{"compound": "ZrSi2", "space_group": "No. 63", "system": "S_i diffusion, in its equilibrium configuration S kicks out a host Si atom and occupies its site", "method": "RPBE on rescaled r²SCAN geometries", "remark": "not checked against measurements", "activation barrier for 3D migration neglecting zero-point vibrational energy [eV]": 2.08, "activation energy for three-dimensional migration including r2SCAN zero-point energy [eV]": 2.09}
{"compound": "TaN", "space_group": "No. 187", "system": "Ar_i diffusion, in its equilibrium configuration Ar kicks out a host N atom and occupies its site", "method": "r²SCAN+rVV10 on rescaled r²SCAN geometries", "remark": "not checked against measurements; the small cell strains the interstitial, raising its energy; a lower, broken-up form of the interstitial isn't counted; the small cell strains the saddle, raising its energy; a lower path may have been missed; reaching this path from the most stable site may cost more", "activation barrier for 3D migration neglecting zero-point vibrational energy [eV]": 3.23, "activation energy for three-dimensional migration including r2SCAN zero-point energy [eV]": 3.22}
{"compound": "TiSi2", "space_group": "Cmcm", "system": "Cl migration by the interstitial mechanism, on the way Cl takes a site of Si and pushes that atom out", "method": "PBEsol on rescaled r²SCAN geometries", "remark": "not checked against measurements; one hop wasn't confirmed by a DFT saddle, so a barrier may be higher; reaching this path from the most stable site may cost more", "activation barrier for 3D migration neglecting zero-point vibrational energy [eV]": 1.62, "activation energy for three-dimensional migration including r2SCAN zero-point energy [eV]": 1.59}
{"compound": "Ni2Si", "space_group": "No. 62", "system": "He_i diffusion", "method": "r²SCAN+rVV10 on rescaled r²SCAN geometries", "remark": "not checked against measurements; an unconverged hop may be higher", "activation barrier for 3D migration neglecting zero-point vibrational energy [eV]": 0.67, "activation energy for three-dimensional migration including r2SCAN zero-point energy [eV]": 0.62}
{"compound": "Ta2C", "space_group": "No. 164", "system": "Cl_i diffusion, in its equilibrium configuration Cl kicks out a host C atom and occupies its site", "method": "r²SCAN", "remark": "not checked against measurements; the lowest interstitial has a host atom off its site, which may take a high barrier to reach; in the undisturbed crystal it would dissolve less, bind to vacancies more strongly and perhaps move faster; one hop wasn't confirmed by a DFT saddle, so a barrier may be higher; reaching this path from the most stable site may cost more", "activation barrier for 3D migration neglecting zero-point vibrational energy [eV]": 3.70, "ZPE-corrected migration barrier for 3D diffusion [eV]": 3.69}
{"compound": "MoN", "space_group": "No. 62", "system": "C_i diffusion, in its equilibrium configuration C kicks out a host N atom and occupies its site", "method": "r²SCAN+rVV10 on rescaled r²SCAN geometries", "remark": "not checked against measurements; a lower path may have been missed; reaching this path from the most stable site may cost more", "activation barrier for 3D migration neglecting zero-point vibrational energy [eV]": 3.72, "activation energy for three-dimensional migration including r2SCAN zero-point energy [eV]": 3.70}
{"compound": "TiRu", "space_group": "No. 221", "system": "O_i diffusion", "method": "PBEsol on rescaled r²SCAN geometries", "remark": "not checked against measurements", "activation barrier for 3D migration neglecting zero-point vibrational energy [eV]": 1.78, "activation energy for three-dimensional migration including r2SCAN zero-point energy [eV]": 1.77}
{"compound": "Al3Ni2", "space_group": "No. 164", "system": "F_i diffusion", "method": "RPBE on rescaled r²SCAN geometries", "remark": "not checked against measurements; one hop wasn't confirmed by a DFT saddle, so a barrier may be higher; reaching this path from the most stable site may cost more", "activation barrier for 3D migration neglecting zero-point vibrational energy [eV]": 3.08, "activation energy for three-dimensional migration including r2SCAN zero-point energy [eV]": 3.06}
{"compound": "Ta", "space_group": "P42/mnm", "system": "B migration by the interstitial mechanism", "method": "r²SCAN+rVV10 on rescaled r²SCAN geometries", "remark": "the same calculation in r2SCAN missed its lab check on diffusivities", "activation barrier for 3D migration neglecting zero-point vibrational energy [eV]": 1.12, "activation energy for three-dimensional migration including r2SCAN zero-point energy [eV]": 1.09}
{"compound": "V", "space_group": "No. 229", "system": "Cl_i diffusion", "method": "r²SCAN", "remark": "not checked against measurements; run without spin, though r2SCAN would give the crystal moments", "activation barrier for 3D migration neglecting zero-point vibrational energy [eV]": 0.70, "ZPE-corrected migration barrier for 3D diffusion [eV]": 0.67}